Calculated properties

When Ta4Mn (space group I4/m) is calculated with HSE06, the minimum optical phonon frequency ω$_{min}$ at the Γ point (imaginary modes negative) is 118.7 cm-1. When Ta$_{2}$NiCl$_{12}$ (space group P$\bar{1}$) is calculated with rVV10 (remark: doubtful), the direction-averaged hole mass m$_{h}$ (harmonic mean) is 3.615 m_0. When Cd3Y3AgCuZn (space group P-6) is calculated with optB88-vdW, the DOS near E$_{F}$ (about ±0.2 eV) is 0.791 states/eV per atom. Experimentally, unstrained CuGaS2 (I-42d) has an electron mass of 0.13 m_e (phase-shift-difference). When chalcopyrite CuGaS2 (space group I-42d) (+0.75% uniaxial strain along [100]) is calculated with LDA, the electron effective mass m* is 0.15 m_0. When PtCrF$_{6}$ (space group P$\bar{1}$) (on the lattice of CuPtF6) is calculated with PBEsol, the average nearest-neighbour interatomic distance is 1.899 Å and the mean distance between the chromium site and the 6 closest atoms is 1.894 Å. When Ni$_{2}$NbTi$_{3}$ (space group P4/mmm) is calculated with PET-OMat-S (machine-learned potential), the minimum optical phonon frequency ω$_{min}$ at the Γ point (imaginary modes negative) is 89.76 cm-1. We ran mBEEF on AgInSn (space group C2/m) and found that its theoretical electronic band gap is 0.00 eV. When CuSrTeO$_{6}$ (space group P$\bar{3}$1c) is calculated with PBEsol, the ΔH$_{f}$ is -1.36 eV per atom.